First-principles data

HfSn3O8 (space group No. 10), In substituting for Sn (InSn) (site 2 of 2), 1 in 6 / r2SCAN meta-GGA (remark: doubtful: it includes the strain energy of another functional's geometry) / substitution energy 2.59 eV
epsilon-AuSn2, In substituting for Sn (InSn) (site 1 of 2), 1 in 16 / r2SCAN+rVV10 (remark: doubtful: it includes the strain energy of another functional's geometry) / substitution energy -0.02 eV
LaRu2P2 (space group I4/mmm), Ba substituting for La, 1 in 5 / PET-OMAD-S (machine-learned potential) / substitution energy 0.92 eV
α-quartz GeO2 (space group No. 152), H substituting for O (HO), 1 in 18 / DFT (PBE) (remark: doubtful: it includes the strain energy of another functional's geometry) / substitution energy 3.70 eV